## baddeleyite (ZrO2), oxygen monovacancy neighboring chlorine substituting for oxygen, charge 0, spin 1/2, on the O site with 3 Zr at a mean 2.09 Å and the O site with 3 Zr at a mean 2.09 Å, about C1 symmetry, nucleus: Zr with 7 O at 2.06 to 2.25 Å, 3.36 Å from the atom with the most spin
DD-PBE0 on HSE06 geometries results
net unpaired spin inside the atomic Voronoi polyhedron: 0.020 electrons

## In-Ga-O in the amorphous phase (In:Ga at. ratio 1:1), O atom (bonded to 2 In and 1 Ga at 1.81 to 2.10 Å), melt-quench model no. 7, without defects
HSE06 on r2SCAN geometries results
remark: such values missed their lab check; a learned potential made the glass
¹⁷O QCC (C_Q): 5.17 MHz

## aminated monoclinic HfO2(001), with 3.8 bridging NH2 and 3.8 bridging OH per nm², As atom (bonded to 3 H, and to Hf of the surface) of intact adsorbed AsH3, coverage 0.95 per nm²
HSE06 ΔSCF on r2SCAN+rVV10 geometries results
remark: its lab check passed, but had no case like this; the surface is metastable, as it has a lower form; its calibration, in a metal, may not carry over
As 3d5/2 BE (vs. E_vac of the adsorbate-free surface, one-point calibration to experiment): 47.91 eV

## aqueous-phase Si–Cl bond breaking induced by the HF2⁻ ion in Si(SiH3)3–Cl (model cluster for halogen-etched silicon), 4 additional explicit water molecules, 1 M etchant, associative mechanism
r2SCAN-D4/SMD//B3LYP-D4 results
remark: this method missed its lab check; the change with temperature is unreliable; rough, as its top isn't a saddle
log10(k_Eyring/s⁻¹) per bond at 80 °C with 1 mol/L etchant: 7.6

## Si(111), with one OH on each top Si atom, ordered monolayer of the silanetriol C4H12O3Si (O-H* + R-Si(OH)3 → O-Si(OH)2R* + H2O, R = butyl), 3.13 molecules per nm², 2 per cell
optB88-vdW on rev-vdW-DF2 geometries results
remark: not checked against measurements; the silanes aren't cross-linked
SAM formation energy per molecule vs the unfunctionalized surface and gas-phase precursor (negative if exothermic): -1.40 eV

## the reaction CHCHCHCHC* → CCHCHCHC* + H* on Al/Cu-terminated θ-CuAl2(101)
RPBE//rev-vdW-DF2 results
remark: the surface itself rearranges
energy barrier for the surface reaction from the adsorbed initial state: 1.14 eV

## acetic acid adsorbed on α-cristobalite SiO2(101) with 4.9 NH2 per nm², molecular adsorption, coverage 0.61 nm⁻²
rev-vdW-DF2//r2SCAN+rVV10 results
remark: not checked against measurements; the surface is metastable, as it has a lower form
energy of adsorption, negative when adsorption is favorable: -0.73 eV

## clean tetragonal W2N(001) with the β-Mo2N structure, ordered monolayer of the amine C8H19N (R-NH2 → RNH2*, R = octyl), 5.46 × 10¹⁴ molecules/cm², 1 per cell
BEEF-vdW on rev-vdW-DF2 geometries results
remark: this kind of calculation missed its lab check; such changes were mostly too negative; its size may be too small, as electrons can leak through the layer
WF shift vs. uncoated substrate: -2.31 eV

## decomposition of adsorbed Al(CH3)3 to adsorbed Al(CH3)2 and adsorbed CH3 on Mo(321) with 6.3 preadsorbed Br atoms per nm², surface cell area 1.11 nm²
rev-vdW-DF2 results
remark: this method missed its lab check on clean surfaces' barriers; the clean surface's value is doubtful
transition-state energy relative to that on the clean surface, both referenced to the gas phase: 1.92 eV

## CH3CHOH adsorbed on Ir(111) already carrying 7.8 Cl adatoms per square nanometre, surface cell area 1.03 nm²
rev-vdW-DF2 results
remark: the search may have missed a lower arrangement of the layer
net Bader charge of the adsorbate: 0.02 e
work function change upon adsorption, ΔΦ: -0.30 eV
highest harmonic wavenumber of the adsorbate: 3063 1/cm

## TiAl (#123), L1₀ lattice, sheared in the [1-10] direction on the (110) plane, remaining stresses relaxed
DFT (r2SCAN) results
remark: run without spin, though a magnetic state lies lower at the highest stress
τ_true(γ = 1.4%): 0.70 GPa
τ_true(γ = 3.5%): 1.65 GPa
τ_true(γ = 7%): 3.04 GPa
τ_true(γ = 10.5%): 4.49 GPa
τ_true(γ = 14%): 5.89 GPa
τ_true(γ = 17.5%): 6.99 GPa

## near-interface V_Al in a pseudomorphic Al0.25Ga0.75N/GaN(0001) heterostructure, 4.2 Å from interface 1 toward the Al0.25Ga0.75N interior, Ga-face ((0001)) GaN abutting Al0.25Ga0.75N, 4 N neighbour shell
DFT (r2SCAN) results
remark: one site in one model; a broken-symmetry spin state; the same calculation in HSE06 missed its lab check
effective Hubbard correlation energy U of the defect at charge 0: 0.92 eV

## polar orthorhombic HfO2 (space group 29) with a cation-site Ce fraction of 12.5%, uniform switching through the tetragonal structure, (001) film, ε_biax = 0%, one quasirandom Hf28Ce4O64 cell
DFT-PBEsol results
remark: not checked against measurements
energy barrier for polarization reversal: 56.0 meV per formula unit
E_reversed − E_initial (dopants fixed in place): 3.4 meV per formula unit
½ΔP on switching, c-axis component: 48.7 μC/cm2

## freestanding graphene, one impact of a neutral 25 eV H atom, incidence along the surface normal, lateral distance 1.10 Å to one C at the top and 1.11 Å to another C at the top, slab temperature 0 K, at peak projectile force
r2SCAN molecular dynamics results
remark: one trajectory, not a mean
net force on the projectile: 4.0 eV/Å
distance r from the incident particle to the nearest C atom: 1.12 angstrom
projectile depth below the topmost host atom (negative if above): -0.27 angstrom
projectile KE: 21.99 eV

## Al(CH3CH(CH2)CH3)2(acac) adsorbed on Al/Cu-terminated η2-CuAl(001) (axes b < c < a), acac: acetylacetonate
RPBE//rev-vdW-DF2 results
remark: the same calculation in rev-vdW-DF2 missed its lab check
E_ad (negative = bound): -0.16 eV
E_form using solid Al and CH4, H2O and H2 gases as references: 10.76 eV

## the reaction CH3CH2OH* → CH3CHOH* + H* on Rh(111) precovered with 2.5 Me-amd per nm², 1.57 nm² cell, Me-amd: N,N'-dimethylacetamidinate
harmonic transition-state theory on rev-vdW-DF2 results
remark: this method missed its lab check on clean surfaces' barriers
log10 of the forward rate coefficient in s⁻¹ at 200 °C: 5.4
log10 of the forward rate coefficient in s⁻¹ at 300 °C: 6.6
log10 of the forward rate coefficient in s⁻¹ at 400 °C: 7.5
log10 k_b (s⁻¹ per site, unit coverages) at 300 °C: 6.8